r2SCAN meta-GGA run on Ca3AgZn3 (C2/m) finished: E_f = -0.27 eV/atom